Computed values

With HSE, we obtain for a neutral O vacancy (V_{O}) in Ba2YbReO6 (No. 225) (40-atom supercell, elemental reference states) (remark: doubtful: it includes the strain energy of another functional's geometry) a ΔEf of 5.67 eV.
Calculations on a neutral Rh vacancy (site 2 of 4) in kingstonite (Rh3S4) (C2/m) (42-atom cell, S-rich) with MACE-MPA-0 (machine-learned potential) yield a ΔEf of 0.64 eV.
Calculations on a neutral Si vacancy in HfNi9Si2 (P4/mmm) (48-atom cell, from the pure elements) with PET-OMat-S (machine-learned potential) yield a ΔEf of 3.26 eV.
With r²SCAN, we obtain for a neutral Fr vacancy (V_{Fr}) in FrHClBr (No. 6) (32-atom supercell, elemental reference states) a ΔEf of 5.35 eV.
Calculations on a neutral As antisite on the Be site (As_{Be}) in SrBeAsH (No. 129) (32-atom supercell, elemental reference states) with BEEF-vdW (remark: doubtful: it includes the strain energy of another functional's geometry) yield a ΔEf of 3.15 eV.
Calculations on a neutral Ta antisite on the Hf site (Ta_{Hf}) in Hf2TaNb3C6 (No. 164) (36-atom supercell, elemental reference states) with GGA-PBEsol yield a ΔEf of 0.77 eV.
Calculations on a neutral La antisite on the Al site (La_{Al}) (4-fold site) in La2Pt4Al3Sn (No. 115) (30-atom supercell, elemental reference states) with HSE (remark: doubtful: it includes the strain energy of another functional's geometry) yield a ΔEf of 0.89 eV.
With HSE, we obtain for a neutral Pt vacancy (V_{Pt}) (site 3 of 3) in La2YPt4Ga3 (No. 21) (30-atom supercell, elemental reference states) (remark: doubtful: it includes the strain energy of another functional's geometry) a ΔEf of 2.65 eV.
Calculations on a neutral Te antisite on the Se site (Te_{Se}) (site 1 of 4) in Mn3Se4Te2 (No. 156) (36-atom supercell, elemental reference states) with MACE-MPA-0 (machine-learned potential) (remark: doubtful: it includes the strain energy of another functional's geometry) yield a ΔEf of 0.32 eV.
With MACE-MPA-0 (machine-learned potential), we obtain for a neutral Cu antisite on the Zr site (Cu_{Zr}) in CuMnZrS4 (No. 74) (28-atom supercell, elemental reference states) a ΔEf of 4.54 eV.
With GGA-PBEsol, we obtain for neutral H at an interstitial site (H_{i}) in Au7Bi (No. 225) (32-site supercell, μ_Au at the Au-rich limit) a ΔEf of 0.54 eV.
With vdW-DF-C09, we obtain for a neutral Mo interstitial in MoPd12 (Im-3) (26-atom cell, Pd-rich) (remark: doubtful: it includes the strain energy of another functional's geometry) a ΔEf of 1.59 eV.
Calculations on neutral F at an interstitial site (F_{i}) in CrSb3S8 (No. 166) (24-atom supercell, elemental reference states) with r2SCAN+rVV10 (remark: doubtful: it includes the strain energy of another functional's geometry) yield a ΔEf of -0.97 eV.
Calculations on a neutral F vacancy (V_{F}) (site 3 of 3) in ZnInF5 (No. 15) (28-atom supercell, elemental reference states) with SevenNet-0 (machine-learned potential) yield a ΔEf of 3.29 eV.
Calculations on a neutral S antisite on the Pt site (S_{Pt}) (site 4 of 4) in Pt4SSe5Te2 (No. 1) (24-atom supercell, elemental reference states) with rVV10 yield a ΔEf of 1.84 eV.
With HSE, we obtain for a neutral Rh antisite on the Cu site (Rh_{Cu}) in RhCu (No. 141) (32-site supercell, μ_Cu at the Cu-rich limit) (remark: doubtful: it includes the strain energy of another functional's geometry) a ΔEf of -0.21 eV.
With r2SCAN+SOC, we obtain for a neutral As-on-Ga antisite (site 2 of 3) in In5Ga3As5Sb3 (Cm) (48-atom cell, from the pure elements) (remark: doubtful: it includes the strain energy of another functional's geometry) a ΔEf of 1.63 eV.
Calculations on a neutral In vacancy (V_{In}) (site 5 of 5) in Pd2Ni2AgIn5 (No. 156) (30-atom supercell, elemental reference states) with r2SCAN+rVV10 yield a ΔEf of 2.52 eV.
Calculations on a neutral Se interstitial (Se_{i}) in Sr2Cu2ZrSe5 (No. 12) (30-atom supercell, elemental reference states) with GGA-PBEsol yield a ΔEf of 1.59 eV.
With HSE, we obtain for a neutral Rh vacancy (V_{Rh}) (site 3 of 3) in La2Rh4Ga3Al (No. 115) (30-atom supercell, elemental reference states) (remark: doubtful: it includes the strain energy of another functional's geometry) a ΔEf of 2.21 eV.
With GGA-PBEsol, we obtain for a neutral Sb antisite on the Se site (Sb_{Se}) in a sheet of SbSe2 (48-site supercell, μ_Se at the Se-rich limit) (remark: doubtful) a ΔEf of 0.31 eV.
With HSE, we obtain for a neutral Zn interstitial in Mg3Cd3Zn2S8 (P-4) (32-atom cell, from the pure elements) (remark: doubtful: it includes the strain energy of another functional's geometry) a ΔEf of 3.05 eV.
With SevenNet-0 (machine-learned potential), we obtain for a neutral Ni vacancy (V_{Ni}) in SrNi2Si2 (No. 139) (25-atom supercell, elemental reference states) a ΔEf of 1.12 eV.
Calculations on a neutral Se-on-Te antisite (site 4 of 6) in WMo3Se2Te6 (Cm) (24-atom cell, from the pure elements) with r2SCAN+rVV10 yield a ΔEf of -0.63 eV.